Calculated properties

Pt11GeS24 (No. 148) was studied in HSE06, where its calculated band gap equals 1.07 eV. Within r2SCAN, Cu16Zn8Sn7WS32 (No. 82) is found to have a shear modulus of 32 GPa and a Young's modulus of 84 GPa. Within r2SCAN, Sc2CuGa3 (Pmm2) is found to have a volume of 17.0 Å³ per atom. Within r2SCAN, a (110)-oriented surface of cobalt iron oxide Co2FeO4 (No. 74) (remark: may be polar) is found to have a surface energy of 1.34 J/m². A (100)-oriented surface of sodium uranium molybdenum oxide Na6UMo4O18 (No. 2) was studied in r2SCAN (remark: perhaps lowered by a distortion), where its surface energy equals 0.39 J/m². Within r2SCAN, perovskite SrTaO2N (I4/mcm) is found to have a shear modulus of 133 GPa and a Young's modulus of 325 GPa. Within r2SCAN, with faces that a learned potential relaxed and DFT didn't, the nickel vanadium telluride Ni2VTe3 (No. 194) is found to have a formation energy of a 5 nm particle, from slabs that a learned potential relaxed and DFT didn't of -0.162 eV per atom. Within r2SCAN, Ca2InPN4 (No. 31) is found to have a net magnetic moment of 0.00 μB per atom.